Simulation summary

ordered Sc0.125Al0.875N (space group Cm), Ag at the Al position, an ordered alloy, on the 2a site with 4 N neighbours at a mean 1.91 Å; r2SCAN (remark: this charge state isn't settled); d_min(Ag–N), q = +2: 2.09 Å; Ag off-site displacement, q = +2: 0.27 Å